DFT results

formula, space group, case, method, remark, result
Sn₂GeSi₁₁, No. 8, "substitutional In impurity at the Sn site (In_{Sn}) (site 1 of 2), 1/6 substitution", r2SCAN, -, lattice constant a 6.852 Å; lattice constant b 3.952 Å; lattice constant c 23.02 Å; mean distance from the doped site to its 4 nearest neighbours 2.526 Å; change in volume per atom -0.217 %
KNaSmNbO₅, No. 129, "(100) face, 5.6 Å thick", HISS, -, largest spin moment on one atom 4.857 μB
RuRhPt2Al4, P4mm, "neutral Al vacancy (next to 6 Al, 4 Pt and 4 Ru), 32-atom cell", r2SCAN, -, mean outward shift of the defect site's first shell of neighbours -0.022 Å; largest shift of a host atom 0.088 Å
BaNb4O6, P4/mmm, "Pb substituting for Nb (5-fold site), 1 in 16", vdW-DF3-opt1, -, density of states within about 0.4 eV of the Fermi level 0.252 states/eV per atom
Mo₂VSe₆, No. 8, "sheet, 1L nanosheet", BEEF-vdW, doubtful: it includes the strain energy of another functional's geometry, energy of formation -0.58 eV per atom
CaMgNbN₃, No. 5, -, PBEsol, -, mean electronic relative permittivity 6.866; long-wavelength refractive index (mean over directions) 2.620
HfZrSn, Pnma, "(100) surface, 11.7 Å film", r2SCAN, -, surface energy 1.72 J/m²
MgFe6P4, P-6m2, -, LDA, "doubtful: the average over energy may be far from the value at the Fermi level itself, and can even change the other way", density of states within about 0.4 eV of the Fermi level 1.034 states/eV per atom
Y₄RuPt₃, No. 123, -, optPBE-vdW, doubtful: it includes the strain energy of another functional's geometry, energy of formation -1.07 eV per atom
MoMnIrSi, F-43m, -, PBEsol, -, density of states within about 0.2 eV of the Fermi level 0.316 states/eV per atom; mean Fermi velocity 3.543 10⁵ m/s; spin polarisation near the Fermi level 29.10 %; shear modulus (Hill average) 114.3 GPa; Young's modulus (Hill average) 300.1 GPa; elastic constant C11 393.0 GPa
Cu₃AgZn₂Zr₂Se₈, No. 5, -, HSE06, -, onset of strong absorption (10 per μm) 2.616 eV; reflectance at 589 nm 30.24 %; refractive index at 589 nm 3.442; extinction coefficient at 589 nm 0.073; refractive index at 193 nm 2.074; extinction coefficient at 193 nm 1.765
CaBi₂RuO₆, No. 146, "neutral interstitial F (Fᵢ), 30-atom supercell, referenced to the pure elements", PBEsol, -, defect formation energy -1.96 eV
AgGaO2, Pna21, "Zn substituting for Ga, 1 in 8", r2SCAN, -, net spin moment of the cell 1 μB; largest spin moment on one atom 0.132 μB
LuWO₄Cl, No. 2, "substitutional Te impurity at the Cl site (Te_{Cl}), 1/4 substitution", HISS, -, calculated gap between filled and empty levels 2.157 eV; net spin moment of the cell 1 μB; largest spin moment on one atom 0.629 μB
Fe₂PdPt₅, No. 139, -, PBEsol, not the ground state, density of states within about 0.4 eV of the Fermi level 1.109 states/eV per atom; spin polarisation near the Fermi level -40.87 %; largest spin moment on one atom 3.189 μB; magnetocrystalline anisotropy (positive for an easy axis) 0.390 meV/atom; magnetocrystalline anisotropy per volume (positive for an easy axis) 4.381 MJ/m³; orbital moment of the most magnetic element 0.079 μB
VW₂GeSi₅, No. 42, "(010) face, 13.6 Å thick", PBEsol, -, surface energy 2.60 J/m²
MoVS₃Se, -, sheet, MGGAC, doubtful, work function 6.30 eV
alpha-quartz GeO2, P3121, "Zn substituting for Ge, 1 in 9", r2SCAN, -, lattice constant a 5.056 Å; lattice constant c 5.624 Å; mean distance from the doped site to its 4 nearest neighbours 1.871 Å; change in volume per atom 1.125 %
CoPtGe₄, No. 166, -, PBEsol, -, density of states within about 0.2 eV of the Fermi level 0.267 states/eV per atom; shear modulus (Hill average) 34.79 GPa; Young's modulus (Hill average) 96.25 GPa; elastic constant C11 183.3 GPa; elastic constant C12 108.6 GPa; elastic constant C13 116.6 GPa
orthorhombic CuGeO3, Pmma, "Cd substituting for Ge, 1 in 6", revPBE0, not the ground state, calculated gap between filled and empty levels 2.628 eV; net spin moment of the cell 4 μB; largest spin moment on one atom 0.788 μB
Si₃As₄, No. 215, "neutral vacant As site (Va_{As}), As-rich environment, 28 atoms per supercell", PBEsol+D3(BJ), -, defect formation energy 2.07 eV
MgSnCoF₆, No. 149, "(112̄0) face, 5.3 Å thick", PBEsol, -, calculated band gap 0.66 eV
MoP₂ (molybdenum diphosphide), No. 36, "substitutional Se impurity at the Mo site (Se_{Mo}), 1/12 substitution", PET-OMat-S (machine-learned potential), -, substitution energy 4.12 eV
SrMgGa₄, No. 187, -, PET-OMat-S (machine-learned potential), -, bulk modulus 36 GPa